DFT results

[PBEsol on r2SCAN+rVV10 geometries] shorted MIM capacitor with a wurtzite AlN(0001) dielectric and Al(111) electrodes, 8 cation planes thick, fcc Al strained to fit the film, abrupt single-domain model, polarized from bottom to top, with one N vacancy in the outermost layer at the bottom interface, one per 58 Å², neutral cell (remark: not checked against measurements; an electrode reconstructed): vacancy formation energy (relative to N2 at 0 K, uncorrected) = 3.59 eV